Calculated properties

With r²SCAN, we obtain for a strontium dopant on a tantalum site in B-tantalum pentoxide a r$_{min}$(Sr–O), charge state q = +3 of 2.29 Å, a Sr off-site displacement, q = +3 of 0.42 Å, a r$_{min}$(Sr–O), charge state q = +1 of 2.27 Å, a Sr off-site displacement, q = +1 of 0.46 Å, a r$_{min}$(Sr–O), charge state q = -1 of 2.30 Å and a Sr off-site displacement, q = -1 of 0.48 Å.
With r²SCAN, we obtain for an O atom (bonded to 2 In and 2 Zn; 2.96 Å from the defect) at an O vacancy (charge 0; the missing O was bonded to 1 In and 3 Zn; nearest metals In at 1.5 Å, Zn at 1.8 Å, Zn at 1.9 Å, Zn at 2.6 Å and Zn at 3.0 Å) in amorphous In-Ga-Zn oxide (In:Ga:Zn = 5:1:6) (remark: such values missed their lab check; a learned potential made the glass) a ¹⁷O C_Q of -2.94 MHz and a η (EFG) of 0.52.
With DD-RSH-CAM, we obtain for a chlorine dopant on a phosphorus site in zinc blende boron phosphide (space group F-43m, #216) (remark: a further charge may be stable) a maximum stable charge state of 2 e and a lowest stable charge state of 0.00 e.
Calculations on the gas-phase reaction Pt(CH3)3Cp → Pt(CH3)2 + cyclo[CH(CH3)CHCHCHCH] with r2SCAN-D4//PBE0-D3(BJ) (remark: not checked against measurements) yield a heat of reaction, ΔH, at 298 K of 149.6 kJ mol⁻¹.
Calculations on the aqueous conversion of [TiO(H2O)5]²⁺ (octahedral, singlet) to [Ti(OH)2(H2O)4]²⁺ (octahedral, singlet) (balanced by liquid water) with ωB97M-V/SMD//B3LYP-D4 with 12 explicit outer waters and a learned potential's vibrations (remark: not checked against measurements; unsure by about 10 kJ/mol) yield a standard Gibbs free energy change at 25 °C of 2.0 kJ mol⁻¹.
Calculations on the reaction MoO2Cl2 → MoO2Cl* + Cl* (dissociative adsorption) on clean Cu(100) (1.01 nm² surface cell) with transition-state theory on r2SCAN+rVV10 (remark: this method missed its lab check on barriers) yield a log₁₀ of the first-order rate constant for reaction from the adsorbed state, in s⁻¹, at 100 °C of 11.0, a log₁₀ of the first-order rate constant for reaction from the adsorbed state, in s⁻¹, at 200 °C of 11.3, a log₁₀ of the first-order rate constant for reaction from the adsorbed state, in s⁻¹, at 300 °C of 11.6 and a log₁₀ of the first-order rate constant for reaction from the adsorbed state, in s⁻¹, at 400 °C of 11.7.
Calculations on the gas-phase abstraction pathway from AlH(CH$_3$)$_2$ + CH$_3$ to AlH(CH$_2$)(CH$_3$) + CH$_4$ with ωB97M-V//ωB97X-D3(BJ) yield an Eckart transmission coefficient for the highest-energy transition state at 100 °C of 8.1, an Eckart transmission coefficient for the highest-energy transition state at 200 °C of 3.3, an Eckart transmission coefficient for the highest-energy transition state at 300 °C of 2.2 and an Eckart transmission coefficient for the highest-energy transition state at 400 °C of 1.8.
With rev-vdW-DF2, we obtain for the reaction Sc(Me-amd)* → Sc* + Me-amd* on Sc/Si-terminated ScSi(010) (axes c < a < b) (Me-amd: N,N'-dimethylacetamidinate) (remark: the program warned about an electronic state) a transition-state Sc–N bond length for the bond being broken of 4.13 Å, a ν‡ (magnitude of the imaginary frequency, fixed slab) of 37 cm-1, a net Bader charge of the adsorbate at the transition state of -0.50 e and a ZPVE correction to the forward barrier height of 0.04 eV.
Calculations on a 4-atom Ru cluster on α-cristobalite SiO2(101) with 4.9 Si-CH3 per nm² (lowest form found, unreacted with the surface) with PBEsol (remark: the same calculation in r2SCAN+rVV10 missed its lab check; rests on an intact structure that is metastable against reacting with the surface) yield an energy per atom to break the cluster up completely into isolated adatoms on the surface of 2.32 eV, an E$_{detach}$ (one atom to an isolated adatom) of 4.00 eV, an excess energy per atom relative to the bulk metal of 3.87 eV, a binding energy per atom relative to free atoms (positive = bound) of 3.90 eV and a ΔE of fission into supported clusters of size 2 and 2 of 5.56 eV.
With r2SCAN+rVV10//rev-vdW-DF2, we obtain for the reaction Mo(CH2CHCH2)Cp(CO)2* → Mo(CH2CHCH2)(CO)2* + (Cp)* on Mo(110) precovered with 1.7 CH2CHCH2 per nm² (1.75 nm² cell) (remark: the same calculation in rev-vdW-DF2 missed its lab check on clean surfaces' barriers; an adsorbed state may be short-lived; a lower path may have been missed; only an estimate, as no saddle converged; DFT didn't follow the whole path) an E$_a$ from the adsorbed reactant of 3.09 eV.
Calculations on an isolated In⁰–Hg⁰ atom pair (most stable electronic state found, E = 0 for the dissociated atoms) with scalar-relativistic Hartree-Fock (remark: not checked against measurements) yield an interaction energy at a separation of 2.6 Å of 0.658 eV and an interaction energy at a separation of 2.8 Å of 0.331 eV.
Calculations on an O atom (bonded to 3 In and 1 Zn; 3.31 Å from the defect) at an O vacancy holding one H (charge +1; as H on metal; the missing O was bonded to 2 In and 1 Ga; nearest metals Ga at 2.0 Å, In at 2.4 Å, In at 2.7 Å, In at 3.1 Å and In at 3.3 Å) in amorphous In-Ga-Zn oxide (In:Ga:Zn = 10:1:1) with r²SCAN (remark: such values missed their lab check; a learned potential made the glass) yield a ¹⁷O C_Q of 1.42 MHz and a η (EFG) of 0.71.
With RPBE, we obtain for Al at the Σ5 (001) twist grain boundary in fcc Rh (one solute atom per 0.72 nm²) (remark: only its sign in r2SCAN was checked against measurements) a free-surface minus interface segregation energy per solute atom (Rice-Wang, negative = embrittling), with the solute at its as-cleaved surface site of 0.09 eV.
Calculations on a beryllium dopant on a silicon site in β-silicon nitride (space group P6$_3$/m, #176) (direction-averaged, defect charge -2, carrier-phonon scattering not included) with HSE06 (partly with r2SCAN force constants) + T-matrix and Boltzmann transport (remark: the same calculation in r2SCAN missed its lab check on dopants that give free carriers; the defect's scattering is probably a little low; the change in the bonds probably reaches beyond the atoms calculated; this method makes the pure crystal's conductivity far too high) yield a κ$_{lat}$(300 K) at a defect concentration of 1×10¹⁷ cm⁻³ of 204 W m-1 K-1, a κ$_{ph}$ (T = 300 K, n$_{def}$ = 1 × 10¹⁸ cm⁻³) of 204 W m-1 K-1, a lattice heat conductivity for 1 × 10¹⁹ defects per cubic centimeter at room temperature of 197 W m-1 K-1, a lattice heat conductivity for 1 × 10²⁰ defects per cubic centimetre at room temperature of 160 W m-1 K-1 and a 300 K lattice thermal conductivity at a defect density of 1E21 cm-3 of 84.6 W m-1 K-1.
Calculations on gaseous Si(SiMe3)F3 (name: trifluoro(trimethylsilyl)silane) with B2GP-PLYP-D3(BJ)//ωB97X-D3(BJ) yield a vertical IP of 10.50 eV and an adiabatic ionization energy of 9.38 eV.
With r²SCAN, we obtain for β-Ga2O3 (C2/m) with Hf on 2.5% of the Ga sites (9.5×10²⁰ cm⁻³) (periodic array of neutral dopants, site beside 6 O, at the undoped r2SCAN lattice, no spin-orbit coupling) (remark: the same calculation in HSE06 missed its lab check) an E$_F$ − E$_{VBM}$ of 4.052 eV, a doping-induced increase in optical bandgap of 1.094 eV, a conduction-electron optical mass m$_{opt}$ of 0.433 m0 and an unscreened Drude plasma energy of 1.74 eV.
With r²SCAN, we obtain for a defect pair of a nitrogen interstitial and a germanium dopant on an aluminum site in wurtzite aluminum nitride (q = -2) a mean Bader charge per atom for 3 N atoms lying 3.1 Å from the defect center of -2.39 e, an atoms-in-molecules (AIM) charge of one aluminum atom 3.5 Å from the defect's center of 2.40 e, an atoms-in-molecules (AIM) charge of one nitrogen atom 3.6 Å from the defect's center of -2.41 e, an atoms-in-molecules (AIM) charge of one aluminum atom 3.6 Å from the defect's center of 2.41 e, an atoms-in-molecules (AIM) charge of one aluminum atom 3.9 Å from the defect's center of 2.41 e and a mean Bader charge per atom for 2 N atoms lying 4.4 Å from the defect center of -2.40 e.
With r2SCAN ΔSCF, we obtain for an In atom (with a share of the trapped electrons; neighbours O at 2.09, 2.20, 2.20 and 2.26 Å; nearest metal Zn at 2.61 Å; 4.48 Å from the defect) at interstitial H (charge -1; as a hydroxyl; nearest metals Zn at 2.4 Å, Zn at 2.4 Å, Zn at 2.6 Å, Ga at 2.7 Å and Ga at 2.8 Å) in a-In–Ga–Zn–O with cation ratio In:Ga:Zn = 1:3:6 (remark: not checked against measurements; a learned potential made the glass; metals trap two of the electrons, and in HSE06 such forms are almost never as stable as charge +1; includes a lasting rearrangement of the glass; without the cell's charged background, about 0.2 eV higher per unit of positive charge) a ΔE$_B$(In 3d) with respect to the pristine-film In average of -0.21 eV.
With harmonic transition-state theory on r2SCAN+rVV10//rev-vdW-DF2, we obtain for breakdown of Ru(C$_2$H$_5$)(CO) already adsorbed on ruthenium (0001) into Ru(CO)* and C$_2$H$_5$* (remark: the same calculation in rev-vdW-DF2 missed its lab check on barriers) a log₁₀ of the forward rate constant k$_f$ (s⁻¹) at 200 °C of 7.0, a log₁₀ of the forward rate constant k$_f$ (s⁻¹) at 300 °C of 8.0, a log₁₀ of the forward rate constant k$_f$ (s⁻¹) at 400 °C of 8.8 and a log10 of the reverse rate coefficient in s⁻¹ per surface site at 300 °C, for unit coverages of the reacting species of 9.9.
With r2SCAN+rVV10//rev-vdW-DF2, we obtain for cyclo[CH2CH2CH2CHCH] adsorbed on Al-terminated Al3Ti(110) (remark: the same calculation in rev-vdW-DF2 missed its lab check) a binding energy to the surface (negative if bound) of -0.56 eV and an E$_{form}$ using CH$_4$ gas and H$_2$ gas as references of 4.87 eV.
Calculations on the product complex of the gas-phase reaction WF6 + Si(OH)2(OSiH3)2 → W(OSi(OH)(OSiH3)2)F5 + HF (singlet; second reactant: a molecular model of a geminal silanol; surface modeled: silica) with ωB97X-D3(BJ) yield a S − ΣS(free reactants) at 298 K, 1 bar of -154.2 J/(mol K) and a Hirshfeld partial charge summed over the first reactant's atoms of -0.08 e.
Calculations on an O atom (bonded to 1 In and 2 Ga; 3.37 Å from the defect) at an O vacancy (charge +2; the missing O was bonded to 4 Ga; nearest metals Ga at 2.2 Å, Ga at 2.2 Å, Ga at 2.5 Å, Ga at 2.7 Å and Ga at 3.5 Å) in a-InGaO (In:Ga = 1:5) with HSE06 on r2SCAN geometries (remark: such values missed their lab check; a learned potential made the glass) yield a ¹⁷O C_Q of 7.19 MHz.
With ωB97M-V//ωB97X-D3(BJ), we obtain for gas-phase CoI(CO)$_2$ fragmenting into Co(CO)$_2$ and atomic iodine (remark: not checked against measurements; the double hybrid and the other functionals disagree) a bond dissociation energy (BDE) at 0 K of 2.74 eV.
Calculations on an isolated Cu adatom on H-passivated Si(111) with one H per top-layer Si atom with transition-state theory on rev-vdW-DF2 with r2SCAN+rVV10's prefactor (remark: the same calculation in r2SCAN+rVV10 missed its lab check on barriers; the adatom is metastable, as it's lower once it enters or rearranges the surface; only a scale, as the barrier is under 3 kT) yield a Γ$_{hop}$ per path in the easiest direction at 25 °C of 2.2e+11 s⁻¹, a Γ$_{hop}$ per path in the easiest direction at 100 °C of 3.7e+11 s⁻¹, a Γ$_{hop}$ per path in the easiest direction at 250 °C of 6.6e+11 s⁻¹ and a Γ$_{hop}$ per path in the easiest direction at 400 °C of 9.1e+11 s⁻¹.